Computed values

Compound  System  Theory  Remark  Quadrupole coupling C_Q of ¹⁷O [MHz]
amorphous-phase InGaZnO4  O atom (bonded to 1 In and 2 Ga; 2.37 Å from the defect) at an O vacancy holding two H (charge +2; as one H on metal and a hydroxyl; the missing O was bonded to 2 In and 1 Ga; nearest metals Ga at 1.8 Å, In at 2.1 Å, In at 3.0 Å, Ga at 3.7 Å and Ga at 3.7 Å)  HSE06 on r2SCAN geometries  such values missed their lab check; a learned potential made the glass  5.86